Task: estimate the DFT (r2SCAN) result for an O atom (bonded to 1 In, 1 Ga and 1 Zn; 2.89 Å from the defect) at an O vacancy holding one H (charge +1; as H on metal; the missing O was bonded to 4 In; nearest metals In at 2.0 Å, In at 2.3 Å, In at 2.4 Å, In at 2.4 Å and In at 3.4 Å) in In-Ga-Zn oxide (amorphous, 3:1:2 metal atomic ratio) (remark: not checked against measurements; a learned potential made the glass; the structure isn't a minimum in HSE06; includes a lasting rearrangement of the glass; without the cell's charged background, about 0.2 eV higher per unit of positive charge; with the core hole its sign may differ).
Answer: ΔE_B(O 1s, initial state) with respect to the pristine-film O average 0.07 eV and O 1s binding energy shift in the initial-state approximation, relative to the same atom without the defect 0.22 eV

Q: What does HSE06 on r²SCAN+rVV10 geometries give for a vacuum-separated Hf0.5Zr0.5O2 (111) slab containing 2 cation planes and constructed from the non-centrosymmetric orthorhombic structure (space group Pca2_1) (polar axis c, Hf and Zr in alternate planes, with 1 × (OH⁻ added on the positive face and H⁺ added on the negative face) per 45 Å² cell) (remark: not checked against measurements; sensitive to the arrangement of H)?
A: The vacuum level (VL) offset of the +P face with respect to the −P face is 0.42 eV and the ionization potential change ΔI compared with the bare slab (bulk valence band top to vacuum level, both faces averaged) is -0.47 eV.

Q: What does r²SCAN ΔSCF on r²SCAN+rVV10 geometries give for an N atom (in N2; bonded to N) of reacted N2O (split into N2 (on Co) and O (on Si)) on pristine CoSi2(111) terminated by a complete Si–Co–Si triple layer (coverage 0.91 per nm²) (remark: its lab check passed, but had no case like this; other products may be lower)?
A: The nitrogen 1s electron binding energy below the Fermi level after calibration against a single experimental peak is 398.58 eV.

Q: What does B2GP-PLYP-D3(BJ)//ωB97X-D3(BJ) give for the gas-phase ion-pair formation e⁻ + SiH2(PMe3) → SiH(PMe3)⁺ + H⁻ + e⁻ (remark: not checked against measurements)?
A: The reaction threshold energy from thermochemistry at 0 K is 8.82 eV.

Q: What does optB88-vdW//rev-vdW-DF2 give for the reaction Ir(Me-amd)(CO)2* → Ir(CH3NC(CH3)NCH2)(CO)2* + H* on Ir(111) (Me-amd: N,N'-dimethylacetamidinate) (remark: this method puts whole depositions too far uphill)?
A: The reaction energy at infinite separation of the adsorbed species is -0.21 eV.

Q: What does r²SCAN ΔSCF on r²SCAN+rVV10 geometries give for an F atom (in C4F5; bonded to C; F-C 1.36 Å; one of 4 alike) of reacted hexafluorobutadiene (split into C5H3F5 (with CH3 from the slab, with no bond to the surface) and F (on Si)) on a-SiO2 (4.1 Si-CH3/nm²) (coverage 0.69 per nm²) (remark: not checked against measurements; one small patch, and a learned potential made the glass; other products may be lower)?
A: The F 1s core-electron binding energy shift (ΔCEBE) from F attached to C by a bond of 1.31 Å in gaseous C4F6 is -2.57 eV, the initial-state part of the F 1s shift (relative to F bonded to C in gaseous C4F6, 1.31 Å from its heavy neighbour) is -1.62 eV and the final-state (screening) part of the F 1s shift (relative to F bonded to C in gaseous C4F6, 1.31 Å from its heavy neighbour) is -0.95 eV.

Task: estimate the harmonic transition-state theory on r²SCAN+rVV10//rev-vdW-DF2 result for CH3NHCH2CH2N(CH3)CH3* dissociation to CH3N(CH3)CH2CH2NCH3* + H* on the NiSi(111) surface exposing both Ni and Si (remark: the same calculation in rev-vdW-DF2 missed its lab check on barriers).
Answer: log10 k_f(200 °C) in s⁻¹ 7.3, log10 k_f(300 °C) in s⁻¹ 8.4, log10 k_f(400 °C) in s⁻¹ 9.2, 300 °C reverse rate constant per site at unit coverages, log10(k/s⁻¹) 0.4 and log10 of the probability of reaction per surface impingement from the gas at 300 °C 0.0

Q: What does HSE06-D3(BJ)//r²SCAN+rVV10 give for the reaction SiHCl3(g) → SiHCl2* + Cl* (dissociative adsorption) at two bonded surface atoms (bare Ge and bare Ge) on H-covered Ge(110) surface, apart from the reacting sites (1.36 nm² cell) (remark: not checked against measurements)?
A: The binding energy before reaction (negative if bound) is -0.52 eV and the reaction energy from separated reactants to product is -1.84 eV.

Q: What does hybrid DFT (HSE06) give for an O vacancy in rutile tin dioxide (space group P42/mnm) (charge +1, spin 1/2, about C2v symmetry, nucleus: Sn with 6 O at 2.05 to 2.09 Å, 3.7 Å from the atom with the most spin, mean of 4 alike) (remark: the isotropic part lacks core polarization)?
A: The a_iso(¹¹⁹Sn) is -239 MHz and the anisotropic part (A∥ − a)/2 of the ¹¹⁹Sn hyperfine interaction is -3.40 MHz.

Task: estimate the PBE0-D3(BJ)/SMD//B3LYP-D4 result for Si-O hydrolysis in Si(OSiH3)2(NH2)-OSiH3 (SiON cluster model, aqueous, H3PO4-assisted) (3 further explicit waters, etchant at 1 mol/L, associative path) (remark: this method missed its lab check; the change with temperature is unreliable).
Answer: log10 k (Eyring, per bond, k in s⁻¹, 80 °C, 1 M etchant) 6.2 and log10 k (Eyring, per bond, k in s⁻¹, 160 °C, 1 M etchant) 5.4

Task: estimate the HSE06-D3(BJ)//r²SCAN+rVV10 result for the reaction S (adatom) + Si (top layer) → S (top layer) + Si (adatom) (an adatom's exchange into the top layer) on clean Si(001)-2×1 at an in-plane strain of +1.5% (2.44 nm² cell) (remark: not checked against measurements; a bare dimer is flat rather than buckled in some state; on this stretched face a flat dimer may be lower).
Answer: energy of reaction 1.31 eV and E_rxn to the product, at the best site located 1.04 eV

Q: What does HSE06 on r²SCAN geometries give for an In atom (bonded to 6 O at 2.13 to 2.27 Å) in amorphous In-Ga-Zn oxide (In:Ga:Zn = 4:2:3) (defect-free, quenched sample 1) (remark: such values missed their lab check, which had only other elements; a learned potential made the glass)?
A: The ¹¹⁵In NQCC (C_Q) is -124 MHz.

Q: What does harmonic transition-state theory on rev-vdW-DF2 give for decomposition of adsorbed Zn(C2H5)2 to adsorbed Zn(C2H5) and adsorbed C2H5 on Rh(111) with 6.0 preadsorbed Cl atoms per nm² (1.01 nm² cell) (remark: this method missed its lab check on clean surfaces' barriers; any barrier to entering the layer is left out; may be too fast, as any rise to the separated fragments isn't counted)?
A: The log10 of the unblocked reaction probability per gas-surface encounter at 300 °C (no blocking by the layer) is 0.0.

Task: estimate the TASK on r²SCAN+rVV10 geometries result for hexagonal 2H-MoSe2 (P63/mmc) with Se sites 1.56% occupied by N (5.0×10²⁰ dopants/cm³) (bulk layered crystal, periodic array of neutral dopants, at the undoped r2SCAN+rVV10 lattice, no spin-orbit coupling) (remark: not checked against measurements; its carriers are neither clearly free nor bound).
Answer: shift upon doping of the lowest component of the split minority-spin CBM -0.010 eV, minority-spin CB edge spectral weight in the lowest split component 17 %, change in energy with doping of the next-to-lowest level split from the bottom of the conduction band, for minority spin 0.051 eV, spectral weight of the 2nd-lowest sublevel of the split CB edge for minority spin 61 %, shift on doping of the third-lowest level into which the conduction band edge splits (minority spin) 0.129 eV and spectral weight of the third-lowest level into which the conduction band edge splits (minority spin) 15 %

Q: What does transition-state theory on rev-vdW-DF2//r²SCAN+rVV10 give for the reaction Ru(tmm)(CO)3 → Ru(tmm)(CO)2* + CO (Ru(tmm)(CO)3 = tricarbonyl(trimethylenemethane)ruthenium) at a full inhibitor layer of butylphosphonic acid (bound by BuPO3H2 + OH* → PC4H10O3* + H2O; 5.4 per nm²), less one molecule per cell, on amorphous Al2O3 with 7.2 OH per nm² (1.11 nm² cell, gas at 10 Pa) (remark: not checked against measurements; a structure isn't fully relaxed; from a constrained structure, not a true saddle; one patch of a glass that a learned potential made; other bonds change too; the reference layer relaxed to a lower form; the slab has a lower form; with estimated vibrations)?
A: The log10 of the rate constant from the adsorbed state in s⁻¹ at 250 °C is -49.3.

Task: estimate the HSE06 ΔSCF on r²SCAN+rVV10 geometries result for a C atom (bonded to 3 H and N; one of 6 alike) of gaseous tris(dimethylamido)gallium (Ga(NMe2)3) (isolated molecule) (remark: its lab check passed, but lacked some of these elements).
Answer: carbon 1s ionisation energy referred to the vacuum level and calibrated against one measured line 291.06 eV and shift in C 1s core ionisation energy relative to carbon attached to 4 H in CH4 gas 0.22 eV